Simulation summary

trigonal Au2Cu3InSn6 (space group P-3m1), neutral copper-on-tin antisite (Cu_Sn) (site 1 of 3), 36-site supercell, all Δμ = 0 relative to the elemental phases by r2SCAN+SOC (remark: doubtful: it includes the strain energy of another functional's geometry) → E_f 0.22 eV
tetragonal ordered CuIn0.5Al0.5Te2 (space group I-4) by DFT-PBEsol → lowest ω_opt(Γ) (< 0 if imaginary) 52.23 cm^-1
orthorhombic ordered In1.5Al0.5NP (space group Amm2), neutral phosphorus-site vacancy (V_P), 32-site supercell, all Δμ = 0 relative to the elemental phases by SevenNet-l3i5 (machine-learned potential) → E_f 0.96 eV
tetragonal Nb5Ru (space group P4/mmm) by PET-OMat-S (machine-learned potential) → V/N 17.5 Å^3/atom
TiCoSi (space group P31m), Rh substituting for Si (next to 6 Co and 3 Ti), 1 in 9 by DFT-HSE06 → DOS within ~0.4 eV of E_F 0.368 states/eV per atom
rhombohedral ordered Ba2Si0.5Ge0.5 (space group R-3m) by GW (G0W0 from r2SCAN) → computed minimum direct band gap 0.257 eV
orthorhombic ordered AlP0.125As0.75Sb0.125 (space group Pmm2), tin replacing phosphorus (Sn_P), 1 of 4 replaced by r2SCAN+SOC (remark: doubtful: it includes the strain energy of another functional's geometry) → substitution energy 2.68 eV
KNaPdS2 (space group Cmc21), (010) surface, 5.5 Å film by DFT-HSE06 → computed band-gap energy 2.03 eV